Computed values

| compound | system | theory | remark | result |
|---|---|---|---|---|
| freestanding (101)-oriented tetragonal Hf₀.₅Zr₀.₅O₂ (P42/nmc) thin film with a thickness of 6 cation layers | indexing cell 3.6 × 3.6 × 5.2 Å, Hf–Zr alternating-plane order, bare faces, 1 Zn-for-Hf and 1 O vacancy per 45 Å² cell, dopants in the surface cation layer | r²SCAN+rVV10 | not checked against measurements; the doped film is only metastable | doping energy with wurtzite ZnO as Zn reservoir and monoclinic HfO₂ as product phase 0.461 eV per Zn; change in E_vac(dopant side) − E_vac(far side) due to doping -0.06 eV |
| unsupported (100) nanosheet of 7 cation layers taken from cubic rock-salt MgO (Fm-3m) | p(3×3), clean surfaces, 1 Zn on Mg sites per 79 Å², dopants one cation layer below the surface | one-shot HSE06 on r²SCAN+rVV10 orbitals and geometries | not checked against measurements | solution energy (taking up wurtzite ZnO and giving off rock-salt MgO) 0.190 eV per Zn |